Simulation summary

At the DFT-r2SCAN level, WRu2Cu (space group P4/mmm) (on the lattice of WPt2Cu) (remark: doubtful) shows a mean Fermi velocity of 3.608 10⁵ m/s.
At the DFT-r2SCAN level, AlZnCuNi (space group No. 99) (cell parameters taken from PdCuZnAl) shows a resistivity from phonons at 300 K (in the basal plane) of 8.494 μΩ cm, a resistivity from phonons at 300 K (along c) of 9.545 μΩ cm, an electron-phonon coupling constant λ of 0.390 and an electrons' mean free path at 300 K of 11.09 nm.
At the EAM (force field) level, ordered ZrW0.5Mo1.5 (space group No. 166) (remark: without LO-TO splitting) shows a highest zone-center phonon of 303 cm-1.
According to r2SCAN+D3(BJ), Bi2S2Se (space group No. 166) has a lowest optical phonon at the zone centre (negative if imaginary) of 42.41 cm⁻¹.